AM05 predicts that CaTiMoO6 (space group P312) (uniaxially strained by +2% along [0001]) has a computed band gap of 2.7 eV. PBE gives SiIn (space group I-4m2) a formation energy from the elements of 0.4 eV per atom. LDA gives CdSn3S2Se2 (space group R-3m) (+0.5% biaxial strain parallel to (0001)) a cell volume per atom of 23 Å³ per atom. PBE gives InGa2AlO6 (space group Cm) (+0.5% biaxial strain parallel to (100)) a cell volume per atom of 12 Å³ per atom.